Formula	Case	Functional	Remark	C_Q (e²qQ/h) of ¹⁷O [MHz]
amorphous InGaZnO4	O atom (bonded to 2 In, 1 Ga and 1 Zn; 3.53 Å from the defect) at an O vacancy (charge 0; the missing O was bonded to 1 In and 3 Ga; nearest metals Ga at 1.8 Å, Ga at 2.3 Å, Ga at 2.3 Å, In at 2.4 Å and Ga at 3.6 Å)	HSE06 on r2SCAN geometries	such values missed their lab check; a learned potential made the glass; it may ionize in a larger cell	-3.02